Simulation summary

Calculations on an O atom (neighbours Zn at 1.92 Å (which has 4 O), Zn at 1.95 Å (4 O), Zn at 1.96 Å (4 O), Zn at 2.01 Å (4 O)) in a-In-Zn-O (cation ratio In:Zn = 1:2) (quenched structure 2, no defects, broadening of 1 eV, energy axis shifted so the ZnO peak matches experiment) with r²SCAN with a full core hole (remark: not checked against measurements; a learned potential made the glass) yield a cross section at the 1st of 4 maxima in the O K-edge NEXAFS spectrum of 1.13 Mb, a σ_peak (O K-edge, 2nd of 4 peaks) of 0.83 Mb, a σ_peak (O K-edge XAS, peak 3 of 4) of 0.51 Mb and an oxygen K-edge X-ray absorption cross section at peak 4 of 4 of 0.40 Mb.